formula  case  functional  remark  quadrupole coupling C_Q of ¹¹⁵In [MHz]
non-crystalline In–Ga–Zn oxide with [In]:[Ga]:[Zn] = 4:1:1  In atom (bonded to 5 O and 1 H; to 6 O without the defect; 2.01 Å from the defect) at an O vacancy holding one H (charge +1; as H on metal; the missing O was bonded to 4 In; nearest metals In at 2.1 Å, In at 2.3 Å, In at 2.5 Å, In at 2.6 Å and Ga at 3.3 Å)  LAK on r2SCAN geometries  such values missed their lab check, which had only other elements; a learned potential made the glass; the sign means little, as η is near 1  176